Calculated properties

[GFN1-xTB (tight binding)] 2H-germanium, initial structure: lonsdaleite: C44 = 26.75 GPa, ΔE relative to P63/mmc = 1.62 meV atom⁻¹, Poisson's ratio (Voigt–Reuss–Hill average) = 0.307, empirical Vickers hardness estimate = 4.677 GPa, speed of sound (longitudinal, polycrystalline) = 4.739 km/s, transverse elastic wave velocity in the polycrystal = 2.500 km/s; vs lab value: Ge (Fd-3m): Poisson's ratio 0.28, microindentation hardness 7.8 GPa, longitudinal speed of sound 5400 m/s (low frequency), transverse speed of sound 3.26 km/s
[PBEsol] Lu2ZnO4 [#139]: electron effective mass m* = 0.33 m0
[PBE] ZrHfS2Se2 [#8], +0.75% uniaxial deformation along [001]: orientationally averaged effective hole mass (harmonic average) = 0.301 m0
[PBEsol] zinc-blende CdS [F-43m], at 2 GPa (remark: doubtful): static dielectric constant κ = 9.6; vs lab value: CdS (P63mc) at ambient pressure: static permittivity 9.02 (single crystal, 300 K, component for shear acoustic mode)